CrGaF4 (C2/c) | HSE | theoretical widest gap in the density of states around EF 2.210 eV | theoretical energy gap between occupied and unoccupied states 2.210 eV | highest spin magnetic moment among all atomic sites 2.583 μ_B
SrZn3 (R-3m) | HSE | density of states within about 0.2 eV of the Fermi energy 0.386 states/eV per atom | ⟨vF⟩ 8.095 10⁵ m/s